Computed values

When β-Ga2O3 (C2/m) with Ce on 2.5% of the Ga sites (9.5×10²⁰ cm⁻³) (periodic array of neutral dopants, site beside 6 O, at the undoped r2SCAN lattice, no spin-orbit coupling) is calculated with TASK on r²SCAN geometries (remark: not checked against measurements; dopant states pin the Fermi level, so the carrier count is an estimate; the valence band edge is ill-defined), the mean energy of the second-lowest majority-spin Ce f level in the conduction band (above the valence band edge) is 5.75 eV, the bottom of the second-lowest majority-spin Ce f level in the conduction band (above the valence band edge) is 5.54 eV, the top of the second-lowest majority-spin Ce f level in the conduction band (above the valence band edge) is 5.94 eV, the filling of the second-lowest majority-spin Ce f level in the conduction band is 0.0 % and the share on Ce of the second-lowest majority-spin Ce f level in the conduction band is 91 %.